Computed values

When Ba3Sr3Ge4 in Amm2 is calculated with DFT-r2SCAN, the states at the Fermi level is 0.84 per eV per atom.